r2SCAN on r2SCAN+rVV10 geometries run on bare Si0.5Ge0.5(100) slab with surface dimers buckled in a p(2 × 2) pattern, intact adsorbed AsH3, at a coverage of 0.82/nm² (remark: one random arrangement of the alloy; at best metastable, as a reacted form is lower) finished: shift of the vacuum level by the adsorbate (relative to the adsorbate-free surface) = -0.69 eV
r2SCAN on r2SCAN+rVV10 geometries run on amorphous HfO2 with 6.7 F atoms/nm², intact adsorbed H2O, at a coverage of 0.84/nm² (remark: one small patch, and a learned potential made the glass; the surface is metastable, as it has a lower form; a bond of the surface opens) finished: shift of the vacuum level by the adsorbate (relative to the adsorbate-free surface) = -0.23 eV
r2SCAN on r2SCAN+rVV10 geometries run on bare (0001) β-Si3N4, reacted XeF2 (split into Xe (on Si) and 2 × F (on Si)), at a coverage of 0.67/nm² (remark: the surface is metastable, as it has a lower form; other products may be lower) finished: shift of the vacuum level by the adsorbate (relative to the adsorbate-free surface) = -0.07 eV
r2SCAN on r2SCAN+rVV10 geometries run on H-capped Si(111) with H bonded 1:1 to the top-layer Si atoms, reacted SiH2 (turned into SiH3 (with H from the slab, on Si)), at a coverage of 0.87/nm² (remark: other products may be lower) finished: shift of the vacuum level by the adsorbate (relative to the adsorbate-free surface) = 0.00 eV
r2SCAN on r2SCAN+rVV10 geometries run on bare InP(110) surface, reacted RuO4 (split into O3Ru (on In and P) and O (on In and P)), at a coverage of 0.68/nm² (remark: other products may be lower) finished: shift of the vacuum level by the adsorbate (relative to the adsorbate-free surface) = 0.40 eV
r2SCAN on r2SCAN+rVV10 geometries run on bixbyite (Ia-3) In2O3 with a hydroxylated (111) face carrying bridging OH at an areal density of 3.4 nm⁻², adsorbed product of the step OH* + MeOH → OMe* + H2O, at a coverage of 0.56/nm² (remark: the product may have lower forms) finished: shift of the vacuum level by the adsorbate (relative to the adsorbate-free surface) = 0.09 eV
r2SCAN on r2SCAN+rVV10 geometries run on surface-hydroxylated anatase TiO2(001) (4.7 OH_t/nm²), intact adsorbed EtOH, at a coverage of 0.78/nm² (remark: the real surface's full reconstruction is left out) finished: shift of the vacuum level by the adsorbate (relative to the adsorbate-free surface) = -0.64 eV
r2SCAN on r2SCAN+rVV10 geometries run on hydroxyl-covered (0001) face of alpha-Al2O3 bearing 15.3 bridged OH groups per square nanometre, adsorbed product of the step O-AlMe(OiPr)* + O3 → O-Al(OiPr)(OOOMe)* (earlier: AlMe2(OiPr) monomer binds at O-H and loses Me as CH4), at a coverage of 0.73/nm² (remark: the product may have lower forms) finished: shift of the vacuum level by the adsorbate (relative to the adsorbate-free surface) = 0.46 eV
r2SCAN on r2SCAN+rVV10 geometries run on amorphous InGaZnO4 with 6.9 OH groups/nm², adsorbed product of the step O-H* + O-SiH(NMe2)2* → (O)2SiH(NMe2)* + HNMe2 (earlier: SiH(NMe2)3 binds at O-H and loses NMe2 as HNMe2), at a coverage of 0.86/nm² (remark: one small patch, and a learned potential made the glass; the surface is metastable, as it has a lower form; the product may have lower forms) finished: shift of the vacuum level by the adsorbate (relative to the adsorbate-free surface) = 0.11 eV
r2SCAN on r2SCAN+rVV10 geometries run on amorphous SiO2 with 2.1 OSiMe3 and 2.1 OH per nm², reacted acetylacetone (enol) (turned into C6H11O2 (with CH3 from the slab, on Si)), coverage 0.69 per nm² (remark: one small patch, and a learned potential made the glass; the surface is metastable, as it has a lower form; other products may be lower) finished: shift of the vacuum level by the adsorbate (relative to the adsorbate-free surface) = 0.16 eV
r2SCAN on r2SCAN+rVV10 geometries run on clean Ge(100)-p(2×2) with buckled dimers, adsorbed product of the step N2H4 → NHNH2* + H* (N2H4 dissociates at a bond to H), at a coverage of 0.78/nm² (remark: the product may have lower forms) finished: shift of the vacuum level by the adsorbate (relative to the adsorbate-free surface) = -0.67 eV
r2SCAN on r2SCAN+rVV10 geometries run on hydroxylated monoclinic ZrO2(-111), with 4.5 bridging OH per nm², adsorbed product of the step O-Hf(NEtMe)3* + H2O → O-Hf(NEtMe)2(OH)* + HNEtMe (earlier: Hf(NEtMe)4 binds at O-H and loses NEtMe as HNEtMe), coverage 0.75 per nm² (remark: the product may have lower forms) finished: shift of the vacuum level by the adsorbate (relative to the adsorbate-free surface) = -0.25 eV
r2SCAN on r2SCAN+rVV10 geometries run on hydroxylated β-Ga2O3(010) at a terminal OH coverage of 5.8 nm⁻² and a bridging OH coverage of 5.8 nm⁻², adsorbed product of the step O-H* + Zr(NMe2)4 → O-Zr(NMe2)3* + HNMe2, at a coverage of 0.73/nm² (remark: the product may have lower forms) finished: shift of the vacuum level by the adsorbate (relative to the adsorbate-free surface) = -0.07 eV